- gas-phase dissociation SnHEt → SnEt + H: B2GP-PLYP-D3(BJ)//ωB97X-D3(BJ) (remark: not checked against measurements) 0 K bond dissociation energy 2.52 eV
- gold (space group Fm3̄m, no. 225), Bi_Au at the ISF on the (111) plane: r²SCAN (VASP) QTAIM charge of Bi in the site adjacent to the fault plane 0.8 e, minimum Bi–Au separation for the site nearest the fault plane 2.994 angstrom, Bi off-site displacement (site nearest the fault plane) 0.02 angstrom, QTAIM charge of Bi at a site remote from the fault 0.8 e, shortest nearest-neighbour distance d(Bi–Au) at a site remote from the fault 2.986 angstrom, off-site shift Δr(Bi) at a site remote from the fault 0.00 angstrom
- gas-phase dissociative ionization e⁻ + GeCpMe3 → GeCpMe2 + CH3⁺ + 2 e⁻: r²SCAN-D4//ωB97X-D3(BJ) (remark: not checked against measurements) thermodynamic threshold (T = 0 K) 13.26 eV
- Fd-3m Si_(1−x)Sn_x with x = 0.463% (2.3×10²⁰ substitutional Sn atoms per cm³), periodic array of neutral dopants, at the undoped r2SCAN lattice, no spin-orbit coupling: r2SCAN (remark: not checked against measurements) conduction band velocity renormalization v/v_undoped at the nominal Fermi level for one electron per dopant (corrected for Brillouin-zone folding) 0.99, conduction-band unfolding weight at the nominal Fermi energy for one electron per impurity 99 %, Sn-derived fraction of the conduction band (CB) at the nominal Fermi level for one electron per impurity 0.7 %, host CB weight on the substitution site before doping (at EF for one electron per dopant) 0.5 %
- amorphous In-Ga oxide (In:Ga = 2:1), O vacancy (charge +1; the missing O was bonded to 2 In and 2 Ga; nearest metals Ga at 1.8 Å, Ga at 1.9 Å, In at 2.6 Å, In at 2.9 Å and Ga at 3.4 Å): LAK on r²SCAN geometries (remark: not checked against measurements; a learned potential made the glass; this form is never the stable one in HSE06) square root of the second central moment of the full EPR spectrum due to In, Ga and H hyperfine interactions 66.5 mT, rms width of the whole ESR spectrum from In, Ga and H hyperfine coupling with the dominant nucleus omitted 14.5 mT, spin participation number divided by the number of atoms in the cell (N ≈ 180) 0.042
- the V adatom on Si/V-terminated C40 VSi2(11-20), ideal cut, lowest-energy termination: PBEsol (remark: not checked against measurements; its lowest form is V on Si's site plus Si adatom; may include the magnetism of the slab's underside; uses lower magnetic states in which it wasn't relaxed; this ideal face wouldn't be stable in equilibrium) effective energy of formation at 300 °C with respect to the bulk stoichiometric crystal 1.31 eV
- LuRu (space group Pm-3m), (111) top surface, current along [10-1], single crystal with fully diffuse surfaces: r²SCAN + a Boltzmann size-effect model (remark: not checked against measurements; its bulk resistivity comes from a calculation that missed its lab check) line resistivity at 295 K (5 nm CD, aspect ratio 1) 22.4 μΩ-cm, line resistivity at 295 K (10 nm CD, aspect ratio 1) 14.7 μΩ-cm, line resistivity at 295 K (20 nm CD, aspect ratio 1) 10.8 μΩ-cm
- Mo(110), with half a layer of O in threefold hollows (2×1), C atom (bonded to 2 H and 2 C; one of 2 alike) of intact adsorbed BuNH2, coverage 0.89 per nm²: r²SCAN ΔSCF on r²SCAN+rVV10 geometries (remark: not checked against measurements) initial-state part of the C 1s shift (relative to C bonded to 2 H and 2 C in gaseous BuNH2, 1.52 and 1.52 Å from its heavy neighbours, after adding the adsorbate-free surface's work function) 1.12 eV
- carbon diffusion from below toward the W(110) surface, 1.8 C atoms/nm², from its most stable site 2.15 to 4.3 Å deep to that up to 2.15 Å deep: r²SCAN+rVV10 on rescaled rev-vdW-DF2 geometries overall energy barrier without zero-point correction 1.82 eV
- amorphous SiO2 with 4.1 OH per nm², band of the Hf-N stretch of N bonded to two C and Hf (mixed with the skeletal bend at N bonded to two C and Hf; rock of CH3 bonded to N; the 3rd highest in wavenumber of 3 such; one mode per cell) at the reacting site after the step O-H* + Hf(NEtMe)4 → O-Hf(NEtMe)3* + HNEtMe, 1.5 nm² cell: r²SCAN+rVV10 (remark: not checked against measurements; one small patch, and a learned potential made the glass; the product may have lower forms) IR intensity per cell with the field normal to the surface 1.0 km/mol
- O-vacancy defect in a-In-Ga-Zn-O of metal composition In:Ga:Zn = 5:1:6 (atomic), 162-atom sample no. 7, Fermi level at the conduction band minimum, against ½O2: r2SCAN (remark: a learned potential made the glass; not checked against measurements) formation energy of the most favorable site in the 0 charge state 2.59 eV
- gas-phase ion-pair dissociation e⁻ + SOCl → SCl⁺ + O⁻ + e⁻: B2GP-PLYP-D3(BJ)//ωB97X-D3(BJ) (remark: not checked against measurements) thermodynamic threshold (T = 0 K) 12.84 eV
- amorphous HfO₂ with 6.7 OH/nm², reaction O-H* + MoO2Cl2 → O-MoO2Cl* + HCl at a full inhibitor layer of trimethoxy(propyl)silane (bound by Si(nPr)(OMe)3 + H* → SiC5H13O2* + CH4O; 2.5 per nm²), less one molecule per cell,, 1.19 nm² cell: ωB97M-V//r²SCAN+rVV10 (remark: not checked against measurements; one patch of a glass that a learned potential made) ΔEr for forming the adsorbed products from the non-interacting reactants -1.04 eV
- gas-phase dissociation Ru(allyl)I(CO) → Ru(allyl)(CO) + I: B2GP-PLYP-D3(BJ)//ωB97X-D3(BJ) (remark: not checked against measurements) 0 K bond dissociation energy 3.13 eV
- the gas-phase reaction Mo(NEtMe)5 → MoH(NEtMe)4 + MeN=CHMe: PBE0-D3(BJ) size of the imaginary frequency along the reaction coordinate at the transition state 310 cm⁻¹, TS C-H bond distance (cleaving bond) 1.797 angstrom, TS Mo-N bond distance (cleaving bond) 2.398 angstrom, Mo-H distance of the forming bond at the TS 1.806 angstrom
- gas-phase dissociative electron attachment e⁻ + Te(SiMe3)F → Te(SiMe3)⁻ + F: B2GP-PLYP-D3(BJ)//ωB97X-D3(BJ) (remark: not checked against measurements) thermodynamic threshold (T = 0 K) 1.23 eV
- HfO2/SiO2 on Si(001), O atom (bonded to 2 Si at 1.65 to 1.66 Å with an angle of 137°; 2.4 Å from the defect's centre; 0.1 Å into the Si from the Si/SiO2 interface at the channel's upper face) at a Si dangling bond (backed by two Si and one O) with added Br (charge 0; 0.2 Å into the Si from the Si/SiO2 interface at the channel's upper face) in a stack: HSE06 ΔSCF (remark: atoms' shifts narrowly missed their lab check; one small model of the interface; includes this model's interface dipole) O 1s binding energy shift with respect to the average peak position within the amorphous SiO₂ on top of the channel without the defect -0.84 eV
- bare Cu(111), tricarbonyl(trimethylenemethane)ruthenium adsorbed on a full inhibitor layer of 2,2,6,6-tetramethyl-3,5-heptanedione (enol) (bound by Hthd → C11H19O2* + ½ H2; 1.3 per nm²), less one molecule per cell,, 1.48 nm² cell: transition-state theory on rev-vdW-DF2//r²SCAN+rVV10 (remark: not checked against measurements; the inhibitors move aside, over an unknown barrier; with estimated vibrations) Arrhenius Ea for molecular desorption at 250 °C 0.72 eV, base-10 logarithm of the rate constant for desorption of the intact molecule in s⁻¹ at 150 °C 9.0, base-10 logarithm of the rate constant for desorption of the intact molecule in s⁻¹ at 250 °C 10.7, base-10 logarithm of the rate constant for desorption of the intact molecule in s⁻¹ at 350 °C 11.8
- gas-phase ligand-exchange reaction MoO₂I₂ + Al(CH₃)₂Cl → MoO₂ClI + Al(CH₃)₂I: collision-limit rate theory on PBE0-D3(BJ)//ωB97X-D3(BJ) (remark: not checked against measurements; no saddle was found, and the real rate may be far lower) common logarithm of an upper bound on the second-order rate coefficient in cm³ molecule⁻¹ s⁻¹ at 100 °C in the infinite-pressure limit -11.1, common logarithm of an upper bound on the second-order rate coefficient in cm³ molecule⁻¹ s⁻¹ at 200 °C in the infinite-pressure limit -10.7, common logarithm of an upper bound on the second-order rate coefficient in cm³ molecule⁻¹ s⁻¹ at 300 °C in the infinite-pressure limit -10.4, common logarithm of an upper bound on the second-order rate coefficient in cm³ molecule⁻¹ s⁻¹ at 400 °C in the infinite-pressure limit -10.2
- gaseous CHF2I, name: difluoroiodomethane: ωB97M-V//ωB97X-D3(BJ) ΔE for cation relaxation from the neutral equilibrium structure -0.26 eV
- amorphous Al₂O₃ with 7.2 OH/nm², reaction [C2H5O]* + MoCl5 → Cl* + [C2H5O]MoCl4 at a full inhibitor layer of ethanol (bound by EtOH + OH* → C2H5O* + H2O; 5.4 per nm²), less one molecule per cell,, 1.11 nm² cell: r²SCAN+rVV10 (remark: not checked against measurements; in the adsorbed product the ligand only bridges to the surface; one patch of a glass that a learned potential made; the slab has a lower form) ΔEr for forming the adsorbed products from the non-interacting reactants -0.88 eV
- cleavage of the MnI₂–I bond in gas-phase MnI₃: ωB97M-V//ωB97X-D3(BJ) (remark: not checked against measurements; spin-contaminated) 0 K bond dissociation energy 0.72 eV
- intermediate in the aqueous cleavage of the Si-C bond of Si(OH)3-CH(SiH3)2 (a cluster model of SiC or SiCO) by F⁻, 3 further explicit waters, etchant at 1 mol/L, associative path; at this point: adduct: ωB97M-V/SMD//B3LYP-D4 Si(central)–C(leaving) Wiberg index 0.70, IAO-derived charge of the silicon center 1.80 e, net atomic charge of the leaving C from IAO population analysis -1.29 e, Wiberg bond index of the newly formed Si–F bond 0.39
- CsCl-type OsAl(110) with a flat, clean surface, 102 Å² surface cell: PBEsol + Boltzmann transport (remark: the same calculation in r2SCAN missed its lab check on pure metals; the bare face reconstructs in this cell) diffuse scattering fraction 1 - p (0 for specular scattering) 0.578, one surface's contribution to (ρ − ρ0)d in a thick film, averaged over all current directions 6.27 μΩ cm nm, Δρ·d per surface, thick-film limit, I ∥ [001] 1.57 μΩ cm nm, Δρ·d per surface, thick-film limit, I ∥ [11̄0] 11.02 μΩ cm nm, drift-momentum loss fraction 1 − p on electron scattering, as calculated before relaxation (specular = 0) 0.496, fully diffuse value of one surface's contribution to (ρ − ρ0)d in a thick film 10.85 μΩ cm nm
- gas-phase reaction ZnH(OtBu) → ZnH(OH) + Me2C=CH2: ωB97M(2)//PBE0-D3(BJ) (remark: not checked against measurements) Δ‡H at 298 K (one step) 250.8 kJ/mol
- Si vacancy on the Si-terminated (100) surface of FeB-type TiSi, ideal cut, lowest-energy termination: RPBE (remark: the same calculation in r2SCAN missed its lab check on pure metals' adatoms; its lowest form is 2 × Si vacancy plus Si adatom; uses lower magnetic states in which it wasn't relaxed; this ideal face wouldn't be stable in equilibrium) activation energy for migration across [010] 0.96 eV, E‡ for migration at right angles to [010], relative to the unreconstructed defect configuration 0.90 eV
- scandium trialuminide (space group Pm3̄m, no. 221), one Cl atom captured by the Al monovacancy, Cl next to 8 Al and 4 Sc: RPBE on rescaled r²SCAN geometries (remark: not checked against measurements) binding energy of interstitial chlorine to the vacancy excluding ZPE (positive for attraction) 3.20 eV, energy released when the vacancy captures an interstitial Cl atom (positive if exothermic, with r²SCAN zero-point correction) 3.23 eV
- gas-phase dissociative electron attachment e⁻ + SiH(NHtBu) → Si(NHtBu) + H⁻: ωB97M-V//ωB97X-D3(BJ) (remark: not checked against measurements) thermodynamic threshold (T = 0 K) 2.50 eV
- amorphous indium gallium zinc oxide with an atomic ratio of In:Ga:Zn = 3:1:2, O atom (bonded to 1 In and 3 Zn; 3.04 Å from the defect) at an O vacancy holding one H (charge +1; as H on metal; the missing O was bonded to 1 In, 1 Ga and 2 Zn; nearest metals Ga at 1.7 Å, In at 2.2 Å, Zn at 2.9 Å, Zn at 3.0 Å and Zn at 3.0 Å): HSE06 on r²SCAN geometries (remark: such values missed their lab check; a learned potential made the glass; includes a lasting rearrangement of the glass) ¹⁷O NMR quadrupolar coupling parameter C_Q 4.55 MHz
- amorphous In-Ga-Zn oxide (In:Ga:Zn = 1:3:2), O atom (bonded to 2 Ga and 1 Zn; 3.67 Å from the defect) at an O vacancy holding one H (charge -1; as H on metal; the missing O was bonded to 1 In, 1 Ga and 2 Zn; nearest metals Zn at 1.4 Å, Ga at 1.6 Å, Zn at 2.3 Å, In at 2.4 Å and Ga at 3.4 Å): r2SCAN (remark: not checked against measurements; a learned potential made the glass; it may ionize in a larger cell; metals trap two of the electrons, and in HSE06 such forms are almost never as stable as charge +1; without the cell's charged background, about 0.2 eV higher per unit of positive charge; with the core hole its sign may differ) initial-state O 1s binding energy relative to the average for oxygen in the defect-free film -0.01 eV, initial-state O 1s core-level binding energy shift relative to the same atom in the defect-free structure -0.23 eV
- bare tetragonal SrTiO3(001), SrO-ended, etch step SF4(g) → F (on 2 Sr) + F (on 3 Sr and 1 Ti) + SF2 (on 2 O and 2 Sr) (SF4 breaking its S-F bond), 1.21 nm² cell: ωB97M-V//r²SCAN+rVV10 (remark: not checked against measurements) ΔE from the separated reactants to the product -4.74 eV
- amorphous InGaO_x (In/Ga = 1/2), Ga atom (bonded to 4 O; 3.37 Å from the defect) at an O vacancy (charge +2; the missing O was bonded to 2 In and 1 Ga; nearest metals Ga at 2.1 Å, In at 2.4 Å, In at 2.7 Å, Ga at 3.0 Å and Ga at 3.4 Å): LAK on r²SCAN geometries (remark: such values missed their lab check; a learned potential made the glass; the sign means little, as η is near 1) C_Q(⁷¹Ga) -11.7 MHz